First-principles data

Task: estimate the HSE06-D3(BJ)//r2SCAN+rVV10 result for the reaction Hf(NMe2)4 → Hf(NMe2)3* + NMe2* (Hf(NMe2)4 = tetrakis(dimethylamido)hafnium) at a full inhibitor layer of pyridine (bound by pyridine → C5H4N* + H*; 2.0 per nm²) on amorphous MoO3 with an OH density of 4.1 nm⁻², as a model of native Mo oxide (lateral cell area: 1.46 nm²) (remark: not checked against measurements; a surface atom is drawn up, over an unknown barrier; from a constrained structure, not a true saddle; its electronic state is in doubt; one patch of a glass that a learned potential made).
Answer: ΔE_TS (vs. separated reactants) -0.05 eV, surface reaction barrier starting from the adsorbed state 0.99 eV and inhibitor-induced shift in transition-state energy (inhibited minus uninhibited surface, each at its best site) 0.76 eV

Task: estimate the optB88-vdW//r2SCAN+rVV10 result for the reaction Mn(EtCp)2 → Mn(EtCp)* + EtCp* (Mn(EtCp)2 = bis(ethylcyclopentadienyl)manganese) on bare TiN(100) slab (lateral cell area: 1.16 nm²) (remark: r2SCAN+rVV10 missed its lab check on barriers; a higher saddle may lie on the way; a lower path may exist; a structure isn't fully relaxed; crowded by its periodic images; the gas's spin state is unsure).
Answer: ΔE_TS (vs. separated reactants) -2.11 eV

Q: What does optB88-vdW//r2SCAN+rVV10 give for the reaction MoO2(acac)2 → C10H13MoO6* + H* (by C-H scission; MoO2(acac)2 = bis(acetylacetonato)dioxomolybdenum) at a full inhibitor layer of acetylacetone (enol) (bound by Hacac → C5H7O2* + ½ H2; 2.7 per nm²) on clean (110) facet of W (lateral cell area: 1.48 nm²) (remark: not checked against measurements)?
A: The ΔE_TS (vs. separated reactants) is 0.52 eV, the surface reaction barrier starting from the adsorbed state is 1.59 eV, the inhibitor-induced shift in transition-state energy (inhibited minus uninhibited surface, each at its best site) is 5.70 eV and the reaction energy from the separated reactants to the adsorbed products is 0.19 eV.

Task: estimate the r2SCAN+rVV10 result for the reaction Hf(NMe2)4 → HfC8H24N4(H)* (in which the surface's O-H bond parts, with what it took from the surface in brackets; Hf(NMe2)4 = tetrakis(dimethylamido)hafnium) at a full inhibitor layer of dichlorodimethylsilane (bound by SiMe2Cl2 + H* → SiC2H6Cl* + HCl; 3.3 per nm²) on amorphous HfO2 with 6.7×10¹⁴ OH/cm² (lateral cell area: 1.19 nm²) (remark: not checked against measurements; one patch of a glass that a learned potential made).
Answer: ΔE_TS (vs. separated reactants) 0.07 eV, surface reaction barrier starting from the adsorbed state 0.82 eV and reaction energy from the separated reactants to the adsorbed products -0.44 eV